Simulation summary

crystal & case & method & remark & gallium-69 contact hyperfine constant [MHz] & b(⁶⁹Ga) (axial hf term, A∥ = a + 2b) [MHz] \\
\hline
gallium nitride (GaN) & Mn_Ga–Zn_Ga, charge -1, spin 2, about Cs symmetry, nucleus: Ga with 4 N at 1.92 to 1.96 Å, 3.16 Å from the atom with the most spin, mean of 2 alike & r2SCAN on HSE06 geometries & the isotropic part lacks core polarization; in a test radical the isotropic part was over 25% off the all-electron value & 12.3 & 0.73 \\